{"formula": "Pb7S4Se3", "sg": "R3m", "xc": "RPBE", "ΔEf [eV/atom]": -0.5}